Simulation summary

clean Mo(211) surface after uptake of 4.1 Br atoms/nm², 0.97 nm² surface cell by r²SCAN+rVV10 (remark: from a provisional projection; r2SCAN+rVV10's magnetism here may be an artefact) => ⟨ICOHP⟩ of intact Mo–Mo back bonds, before modification, surface Mo sites taking up 1 added Br -2.58 eV, average back-bond ICOHP to Mo after surface modification (unbroken bonds, surface Mo with 1 added Br) -2.42 eV